rutile GeO2 (P42/mnm), Ga on Ge's site next to a vacancy of O, charge 0, spin 1/2, about Cs symmetry, nucleus: Ge with 5 O at 1.86 to 1.93 Å, with the most spin by DD-PBE0 on HSE06 geometries (remark: this charge is never the stable one) -> e²qQ/h of ⁷³Ge -18.8 MHz, spin density integrated over the atom's Voronoi cell 0.375 electrons